Simulation summary

According to r²SCAN+rVV10, a V(S)[0] center in rhombohedral CdInAsS in R3m, no. 160 has a change in net magnetic moment per vacancy of 0.00 Bohr magnetons. At the the study of a defect in HSE06 (with r²SCAN+rVV10's lattice and size correction) level, a B(C) center in magnesite (MgCO3) in R-3c, no. 167 shows an acceptor transition level of the defect above the valence band maximum (HSE06) of 1.53 eV and a depth of the deepest CTL from the closest band edge (HSE06 hybrid functional) of 1.53 eV. At the DFT-r2SCAN level, rock salt LaP(100) shows an ionisation energy of 3.8 eV. According to DFT-r2SCAN, hollandite TiO2(210) has a surface energy σ of 0.5 J/m^2. In experiments on TiO2 (rutile, P42/mnm), the mean surface energy is 2.2 J/m² (calorimetry). According to DFT-r2SCAN, tetragonal Sc2VIr5B2 in P4/mbm, no. 127 has a net magnetic moment μ of 0.0 Bohr magnetons per atom. According to HSEsol, rhombohedral MgCN2 in R-3m, no. 166 has a net magnetic moment μ of 0.0 Bohr magnetons per atom. At the DFT-r2SCAN level, orthorhombic La3Si in Pnma, no. 62 shows a bulk modulus B0 of 33 GPa. According to DFT-r2SCAN, V5Si3N in P63/mcm has a shear modulus of elasticity of 140 GPa and a modulus of elasticity of 346 GPa. According to DFT-r2SCAN, tetragonal Ru3Os2ZnSi4 in P4/mmm, no. 123 has a crystal density of 11.27 g/cm^3, a ΔE vs. competing phases of 54 meV/atom, a cohesion energy of 5.96 eV atom⁻¹ and a total DOS at the Fermi energy of 0.37 per eV per atom. According to DFT-r2SCAN, monoclinic IrMoO6 in P21/c, no. 14 has a V/N of 13 Å³ per atom. According to DFT-r2SCAN, Ce2Ni3Ru3B4 in P2/m has a net magnetic moment μ of 0.1 Bohr magnetons per atom. According to DFT-HSE06, rhombohedral Sc3AlO6 in R-3, no. 148 has a calculated direct gap Eg^dir of 6.36 eV. At the r²SCAN+rVV10 level, the (011) surface of Pb23CdO24 in Amm2 shows a surface energy σ of 0.5 J/m^2. At the r²SCAN+rVV10 level, orthorhombic Hg2CdSeS2(100) in Cmc21, no. 36 shows an ionisation energy of 5.4 eV. At the r²SCAN+U with 4 eV on Mn level, rhombohedral Ba7Ca2Mn3V2O20 in R-3m, no. 166 (element: O, face: (0 1 5), u: Mn 4) shows a formation energy of a surface O vacancy of 1.57 eV. At the r²SCAN+rVV10 level, ScTaC in P-3m1 shows a net magnetic moment μ of 0.0 Bohr magnetons per atom.